Computed values

rev-vdW-DF2 on r2SCAN+rVV10 geometries predicts that single Rh atom on S-deficient freestanding monolayer 1H-WS2, two neighbouring S atoms removed from the top surface (remark: the same calculation in r2SCAN+rVV10 missed its lab check) has a binding strength at the deepest site, measured from the isolated atom (positive if bound) of 5.21 eV, a transition-state energy relative to the isolated atom, for passage through the sheet of -1.38 eV, a most favorable site energy, adatom on the perfect sheet as reference of -2.22 eV and a ΔETS for passing through the sheet (ref. adatom on pristine sheet) of 1.62 eV.
PBEsol on rescaled r2SCAN geometries gives a pair of Ti atoms, each substituting for Al, in NiAl in Pm-3m, cubic (CsCl-type, supercell with 108 lattice sites, 4.04 Å apart after relaxation, sites 4.05 Å apart in the perfect lattice, 2 host neighbours in common) (remark: not checked against measurements; may not be converged with the k-mesh) a binding energy (positive for attraction) of 0.040 eV.
HSE06+rVV10 on r2SCAN+rVV10 geometries predicts that one Mg atom on free-standing monolayer h-BN with a 21.8° tilt boundary of pentagons and heptagons, with N-N bonds (remark: the same calculation in r2SCAN+rVV10 missed its lab check) has a binding strength at the deepest site, measured from the isolated atom (positive if bound) of 0.04 eV and a most favorable site energy, adatom on the perfect sheet as reference of 0.12 eV.
PBEsol on rescaled r2SCAN geometries gives the Al_Mo-O_i pair in Mo in Im-3m, cubic (108-site cell, 1.77 Å separation, no common host neighbours, O with 5 Mo neighbours) (remark: not checked against measurements; the interaction reaches far, so further shells and periodic images may matter) a binding energy (positive for attraction) of 1.015 eV.